Calculated properties

- titanium(IV) iodate (No. 2): DFT (r2SCAN) electron effective mass m* 0.97 mₑ
- Pd(SO4)2·2H2O (No. 14): r2SCAN+rVV10 electron effective mass m* 13.00 mₑ
- LaAgOTe (P4/nmm): DFT (r2SCAN) electron effective mass m* 1.10 mₑ
- Ag1 Bi2 In1 Se5 (No. 36): r2SCAN+rVV10 electron effective mass m* 0.41 mₑ
- FeF2·2H2O (No. 12): r2SCAN+U+rVV10 electron effective mass m* 0.70 mₑ
- ordered Ba0.8Ca0.2Se (No. 166): r2SCAN+rVV10 electron effective mass m* 0.43 mₑ
- Ni(NH2SO3)2·4H2O (No. 2): r2SCAN+U+rVV10 electron effective mass m* 29.00 mₑ
- SrYIO6 (P-31c): DFT (r2SCAN) electron effective mass m* 0.75 mₑ
- Br6 Cs2 Sb1 Tl1 (No. 14): r2SCAN+rVV10 electron effective mass m* 0.48 mₑ
- ordered Sr0.5Ca0.5O (No. 166): DFT (r2SCAN) electron effective mass m* 0.55 mₑ
- F6 Ge1 Zn2 (No. 162): DFT (r2SCAN) electron effective mass m* 0.67 mₑ
- Cl3 Eu1 Tl1 (No. 63): r2SCAN+rVV10 electron effective mass m* 0.51 mₑ